1. gaseous BBrI2, name: bromodiiodoborane: G0W0@ωB97X-D3(BJ)//ωB97X-D3(BJ) (remark: not checked against measurements) binding energy of occupied level 9 (counted from the highest, with levels of like energy grouped) 21.4 eV, binding energy of occupied level 10 (counted from the highest, with levels of like energy grouped) 22.3 eV, binding energy of occupied level 11 (counted from the highest, with levels of like energy grouped) 25.1 eV